DFT results

La6Mg2Ag in C2/m / r²SCAN / net magnetic moment: 0.00 μB/atom
Co2RhPt in I4/mmm / r²SCAN / net magnetic moment: 1.41 μB/atom
Ce3Pb5Sn2 in Cmmm / r²SCAN / net magnetic moment: 0.12 μB/atom
MgGe4V8O16F8 in P1 / r2SCAN+U / net magnetic moment: 0.00 μB/atom
Ag4MnTe4 in I-42m / r2SCAN+rVV10 / net magnetic moment: 0.00 μB/atom
Zr12Co5Bi in Immm / r²SCAN / net magnetic moment: 0.22 μB/atom
Y4CoGa3 in Pmm2 / r²SCAN / net magnetic moment: 0.13 μB/atom
ZnInVF6 in C2 / r2SCAN+U / net magnetic moment: 0.22 μB/atom
SrAgF4 in I41/a / r²SCAN / net magnetic moment: 0.00 μB/atom
Na4FeI6F in F-43m / r2SCAN+U+rVV10 / net magnetic moment: 0.00 μB/atom
Ba2CeUO6 in I4/m / r2SCAN+U / net magnetic moment: 0.00 μB/atom
Y3ZnTe in C2/m / r2SCAN+rVV10 / net magnetic moment: 0.00 μB/atom
KNaNbBr6 in P-31c / r2SCAN+rVV10 / net magnetic moment: 0.11 μB/atom
K2FeAlB2P4O16(OH)2 in P1 / r2SCAN+U / net magnetic moment: 0.00 μB/atom
HgMnSe2 in P3m1 / r2SCAN+rVV10 / net magnetic moment: 0.00 μB/atom
Fr2MnV2O6Br2 in Cmm2 / r2SCAN+U / net magnetic moment: 0.00 μB/atom
KScPuBr6 in P-31c / r2SCAN+rVV10 / net magnetic moment: 0.67 μB/atom
Ba2BiTcO6 in I4/m / r²SCAN / net magnetic moment: 0.00 μB/atom
Ba2EuPuO6 in P21/c / r²SCAN / net magnetic moment: 0.00 μB/atom
TlBi2PuO8 in C2/m / r²SCAN / net magnetic moment: 0.00 μB/atom
Y2FeRh5B2 in P4/mbm / r²SCAN / net magnetic moment: 0.46 μB/atom
ZrCo3B2 in R-3m / r²SCAN / net magnetic moment: 0.00 μB/atom
CsSeF6 in R-3m / r²SCAN / net magnetic moment: 0.00 μB/atom
CuZrF6 in C2/m / r²SCAN / net magnetic moment: 0.00 μB/atom